Calculated properties

[OFR2] TaNi9Si2 (P4/mmm): DOS within ~0.4 eV of E_F = 0.476 states/eV per atom
[DFT (r2SCAN)] CaMg2Zn9 (C2/m), (100) surface, 12.7 Å film: specific surface energy = 1.0 J/m^2
[r2SCAN-L] HfCoIn5 (P4/mmm): DOS within ~0.4 eV of E_F = 0.471 states/eV per atom
[PBEsol+D3(BJ)-ATM] Np₂Rh₂In (P4/mbm), (100) slab, 11.2 Å thick film: WF = 3.3 eV